First-principles data

We ran r2SCAN+rVV10 on LiNbO3-type MgTiO3 (R3c) (+1.5% axial strain in the [1-100] direction) and found that its m_h* (harmonic average over directions) is 2.017 mₑ.